DFT results

H_i near the a-Al2O3/a-SiO2 interface, depth of 0.7 Å in amorphous SiO2 from interface 1, 1 O neighbor(s) in charge state +1, 2 Al neighbor(s) in charge state -1 by r2SCAN (remark: one site in one model; its depth differs with its charge; the same calculation in HSE06 missed its lab check) → effective correlation energy U (charge 0) -3.01 eV
Al(C2H5)3 adsorbed on the Al-terminated (110) face of Al3Ti after preadsorption of 7.1 CH3 species per nm², simulation cell of 1.4 nm² in the surface plane by rev-vdW-DF2 (remark: it may split as it lands; the layer has a lower arrangement that the search missed; the search may have missed a lower arrangement of the layer; the layer is metastable) → work function change on adsorption 0.17 eV, highest harmonic wavenumber of the adsorbate 2985 cm-1
bond cleavage in Mo(NH2)(PF3)* yielding Mo(NH)(PF3)* and H* on the Mo/N-terminated (001) facet of β-phase Mo2N by RPBE//rev-vdW-DF2 (remark: this method puts whole depositions too far uphill) → reaction energy (each species adsorbed separately) 0.37 eV
pristine copper (111) substrate, surface Cu atom (bonded to 9 Cu, and to Zr of the adsorbate; 0.1 Å above the adsorbate-free surface's top heavy atom) beside intact adsorbed Zr(NEtMe)4, adsorbed at a surface density of 0.67 × 10¹⁴ per cm² by PBEsol ΔSCF on r2SCAN+rVV10 geometries (remark: its lab check passed, but had no case like this) → core-level Cu 2p3/2 binding energy (from the Fermi level, calibrated to one measured line) 932.61 eV, core-level Cu 2p3/2 binding-energy shift (relative to the substrate's own line) -0.20 eV
cubic gallium(III) arsenide, Cr_Ga, charge -1, spin 2, about Cs symmetry, nucleus: Ga with 4 As at 2.41 to 2.46 Å, 4.07 Å from the atom with the most spin by r2SCAN on HSE06 geometries → net spin on the atom (in its Voronoi cell) 0.021 electrons
reaction Rh(acac)(cod)* → Rh(cod)* + acac* on Rh(211) precovered with 4.5 Si per nm², 1.78 nm² cell, acac: acetylacetonate, cod: 1,5-cyclooctadiene by r2SCAN+rVV10//rev-vdW-DF2 (remark: the same calculation in rev-vdW-DF2 missed its lab check on clean surfaces' barriers; the clean surface was searched harder than the layer; only an estimate, as no saddle converged; the slab's lower magnetic state isn't used; it binds differently on the clean surface) → energy of the transition state less that on the clean surface, both relative to the gas 0.28 eV
carbon (Fd-3m, cubic), Vac_C–Al_C pair, total magnetic moment 1 μB for q = -2 and 0 μB for q = -3 by HSE06 (remark: an unsure charge correction) → transition level above valence band (-2/-3) 3.69 eV, transition level below conduction band (-2/-3) 1.60 eV
CoSi2(111) (bare, Si-Co-Si termination), surface Si atom (bonded to 4 Co and 3 Si, and to Mo of the adsorbate; 1.5 Å below the adsorbate-free surface's top heavy atom) beside reacted MoOCl4 (split into Cl2MoO (on Co and Si), Cl (on Si) and Cl (on Co and Si)), adsorbed at a surface density of 0.91 × 10¹⁴ per cm² by PBEsol ΔSCF on r2SCAN+rVV10 geometries (remark: its lab check passed, but had no case like this; other products may be lower) → core-level Si 2p3/2 binding energy (from the Fermi level, calibrated to one measured line) 99.66 eV, core-level Si 2p3/2 binding-energy shift (relative to the substrate's own line) 0.08 eV
freestanding (001)-oriented monoclinic Hf0.5Zr0.5O2 (P21/c) thin film with a thickness of 6 cation layers, Hf and Zr in alternate planes, 2×1 cell, bare, doped with 1 La for Hf and 1 F for O per 53 Å² cell, dopants in the outermost cation layer at the face with the lower vacuum level before doping by PBEsol on r2SCAN+rVV10 geometries (remark: the same calculation in r2SCAN+rVV10 missed its lab check) → segregation energy from the film's middle (negative if favorable) -2.171 eV per La
the aqueous oxidation of the Si-H bond of SiH(NH2)2-H (a cluster model of hydrogen-rich nitride or polysilazane) by H2O2, 3 further explicit waters, etchant at 1 mol/L, multistep oxidation by ωB97M-V/C-PCM//B3LYP-D4 (remark: this method missed its lab check; probably too high, as this functional overestimates saddles with a long O-O bond) → Gibbs energy of the fifth transition state relative to the separated reactants (H-O forms, Si-H breaks and O-O breaks, 25 °C) 21.8 kJ/mol
indium zinc oxide (amorphous, 5 In per 1 Zn), O atom (bonded to 3 In and 1 Zn; 3.56 Å from the defect) at two interstitial H from a split H2 (charge 0; as one H on metal and a hydroxyl; the metals nearest to either H are In at 1.8 Å, Zn at 2.3 Å, Zn at 2.4 Å, In at 2.8 Å and In at 2.8 Å) by r2SCAN (remark: not checked against measurements; a learned potential made the glass; with the core hole its sign may differ) → initial-state O 1s binding-energy shift (relative to its element's mean in the defect-free film) 0.10 eV, initial-state O 1s binding-energy shift (relative to the same atom without the defect) 0.36 eV
InAlP2 (P-4m2, tetragonal), Ta_i by r2SCAN → distance from the Ta atom to its nearest neighbour, P (charge +4) 2.39 Å, distance from the Ta atom to its nearest neighbour, Al (charge +2) 2.68 Å, distance from the Ta atom to its nearest neighbour, Al (charge +1) 2.65 Å, distance from the Ta atom to its nearest neighbour, Al (charge 0) 2.66 Å, distance from the Ta atom to its nearest neighbour, Al (charge -1) 2.62 Å
monoclinic zirconium dioxide, Y_Zr–N_O pair, charge state +3, 3-fold coordinated O site, C1 symmetry by PBEsol at r2SCAN's lattice → mean distance from N to 2 O neighbours (for the defect's N) 1.359 Å
polar orthorhombic (Pca21) Hf0.25Zr0.75O2 with Al on 12.5% of the cation sites and compensating vacancies on 3.12% of the O sites, no applied stress, random alloy modelled by one Zr21Hf7Al4O62 SQS, single-domain, axis convention: 1 the longest axis, 3 parallel to P on the fluorite-referenced branch by r2SCAN+rVV10 (remark: not checked against measurements; a more distorted form of the stress-free polar phase is lower) → elastic constant C44 76 GPa, elastic constant C55 44 GPa, elastic constant C66 84 GPa
pristine (111) facet of Al, ordered monolayer of the phosphonic acid C11H25O4P (R-PO(OH)2 → RPO3H* + ½ H2, R = 11-hydroxyundecyl), 4.84 molecules/nm², 1 per cell by BEEF-vdW on rev-vdW-DF2 geometries (remark: not checked against measurements; a thicker slab binds a little more weakly) → reaction energy per molecule (from the uncoated surface and the gas, negative if favourable) -2.75 eV
hydroxylated MgO(111), with 13.1 bridging OH per nm², band of the antisymmetric N-C stretch of CH3 bonded to N (3 modes per cell) at the reacting site after the step O-H* + Hf(NMe2)4 → O-Hf(NMe2)3* + HNMe2, 0.9 nm² cell by rev-vdW-DF2 (remark: not checked against measurements; the product may have lower forms) → infrared intensity (per cell, field normal to the surface) 7.0 km/mol